First-principles data

We ran DFT-LDA on Nb₂Cr₃Mo (R-3m) and found that its DOS within ~0.2 eV of EF is 1.250 states/eV per atom. We ran r2SCAN meta-GGA on YOs₃B₂ (P6/mmm) and found that its DOS within ~0.2 eV of EF is 0.533 states/eV per atom.